First-principles data

Crystal  Case  Functional  Remark  Common logarithm of the rate per bond in s⁻¹ at sorption equilibrium with 1 bar of gas at 25 °C
amorphous Na2Si2O5  reaction Si-O + H2O → Si-OH + H-O of one molecule with one Si-O bond, at one 1.57 Å bond picked for a low transition state, with the attacked Si bonded to 4 O, and the leaving O to 1 Si and 3 Na at angles of 119°, 119° and 120° to the bond  transition-state theory on r²SCAN+rVV10  not checked against measurements; a learned potential made the glass; other bonds change too; may be several orders of magnitude too high; the search is unsure in glasses with a metal; the attacked bond doesn't fully break; no tunnelling or back reaction  -6.5